DFT results

| crystal | symmetry | system | method | remark | result |
|---|---|---|---|---|---|
| RhRb3F6 | P-1 | point defect v_Rb⁰ (6-fold site), 30-site supercell, all Δμ = 0 relative to the elemental phases | HSE06 | doubtful: it includes the strain energy of another functional's geometry | formation energy 4.42 eV |
| KGeTe3 | P-1 | Ba substituting for K, 1 in 6 | r2SCAN | - | lattice constant a 7.372 Å; lattice constant b 7.685 Å; lattice constant c 8.063 Å; mean distance from the doped site to its 7 nearest neighbours 3.671 Å; change in volume per atom 0.256 % |
| LiZrRhSn | F-43m | neutral Li-on-Zr antisite, 32-atom cell, from the pure elements | PBEsol | - | formation energy 2.08 eV |
| PdBaSi3 | I4mm | (1 0 0) face, 6.6 Å thick film | HISS | - | density of states within about 0.2 eV of the Fermi level 0.468 states/eV per atom |
| Heusler Co2MnGa | Fm-3m | V substituting for Co, 1 in 16 | PBEsol | doubtful | density of states within about 0.4 eV of the Fermi level 0.761 states/eV per atom; spin polarisation near the Fermi level 45.20 %; net spin moment of the cell 29.08 μB; largest spin moment on one atom 2.646 μB |
| Nb2PtS4Se2 | C2/m | - | r²SCAN+D3(BJ) | - | formation energy -0.98 eV per atom |
| AuInTe2 | I-42m | - | PBEsol | - | bulk modulus 19 GPa |
| AlAuHf | P31m | - | r²SCAN+SOC | - | density of states within about 0.4 eV of the Fermi level 0.421 states/eV per atom |
| GeGaBiSe | P3m1 | - | LDA | - | computed band gap 0.18 eV |
| CdHg2ZnTe4 | P-42m | Ga substituting for Zn, 1 in 4 | r²SCAN+SOC | doubtful: it includes the strain energy of another functional's geometry | substitution energy 0.75 eV |
| Mo2Nb | Fd-3m | - | HSE06 | - | computed band gap 0.00 eV |
| Ca2LaZn2Ga2 | R-3m | - | HSE06 | - | density of states within about 0.2 eV of the Fermi level 0.379 states/eV per atom |